First-principles data

compound, symmetry, method, calculated direct band gap [eV], calculated Eg^SOC [eV]
Y₂SeS₂, No. 73, HSE06 hybrid DFT, 2.82, 2.79